{"compound": "AlN", "system": "K at the Al position, charge +1, spin 3/2, about C3v symmetry, nucleus: N with 4 Al at 1.86 to 1.90 Å, 2.77 Å from the atom with the most spin, mean of 6 alike", "method": "r2SCAN on HSE06 geometries", "remark": "a state with opposed spins is lower; the ground state is unsure", "¹⁴N quadrupole coupling constant e²qQ/h [MHz]": -0.07, "net unpaired spin inside the atomic Voronoi polyhedron [electrons]": 0.051}
{"compound": "BN", "space_group": "F-43m", "system": "Cr on B's site, charge 0, spin 3/2, about C2v symmetry, nucleus: N with 3 B at 1.53 Å and 1 Cr at 1.82 Å, 1.82 Å from the atom with the most spin, mean of 2 alike", "method": "r2SCAN on HSE06 geometries", "¹⁴N quadrupole coupling constant e²qQ/h [MHz]": -1.04, "net unpaired spin inside the atomic Voronoi polyhedron [electrons]": 0.014}
{"compound": "β-Si3N4", "space_group": "P63/m", "system": "Pd on Si's site, charge +1, spin 1/2, about Cs symmetry, nucleus: N with 3 Si at 1.71 to 1.73 Å, 4.39 Å from the atom with the most spin", "method": "r2SCAN on HSE06 geometries", "¹⁴N quadrupole coupling constant e²qQ/h [MHz]": -1.88, "net unpaired spin inside the atomic Voronoi polyhedron [electrons]": 0.033}
{"compound": "wurtzite GaN", "space_group": "P63mc", "system": "F on N's site next to P on N's site, charge +1, spin 1/2, about C1 symmetry, nucleus: N with 4 Ga at 1.92 to 1.96 Å, 3.43 Å from the atom with the most spin, mean of 2 alike", "method": "HSE06", "remark": "this charge is never the stable one; the sign means little, as η is near 1", "¹⁴N quadrupole coupling constant e²qQ/h [MHz]": 0.32, "ηQ": 0.97}
{"compound": "4H-SiC", "system": "complex formed by Be at the Si position and N at the C position, 4H polytype, charge 0, spin 1/2, on the hexagonal site of C and the hexagonal site of Si, about Cs symmetry, nucleus: N with 3 Si at 1.85 Å and 1 Be at 1.89 Å, part of the defect, 3.25 Å from the atom with the most spin", "method": "r2SCAN on HSE06 geometries", "¹⁴N quadrupole coupling constant e²qQ/h [MHz]": -1.19, "net unpaired spin inside the atomic Voronoi polyhedron [electrons]": 0.009}